Simulation summary

BH2Cl(ads) → BHCl(ads) + H(ads) on the Ru(0001) surface was studied in r2SCAN+rVV10//rev-vdW-DF2 (remark: not checked against measurements), where its ΔE_rxn (species adsorbed separately) equals 0.00 eV.
the reaction AlF* → Al* + F* on Mo(321) was studied in r2SCAN+rVV10//rev-vdW-DF2 (remark: this method puts whole depositions too far uphill), where its ΔE_rxn (species adsorbed separately) equals -0.31 eV.